Compound & Case & Method & Cd IAO atomic charge [e] & Intrinsic atomic orbital charge on the ethanolamine ligand [e] & Mean q_IAO per H₂O ligand [e] & q_IAO(most positive H) [e] \\
\hline
Cd(C2H7NO)(H2O)4²⁺ (aq) & octahedral, singlet, ligand bound by 1 alcohol OH and 1 amine N, protonated at coordinated alcohol O; ligand, in any protonation state: ethanolamine & ωB97M-V/SMD//B3LYP-D4 with no outer waters & 1.57 & 0.18 & 0.06 & 0.434 \\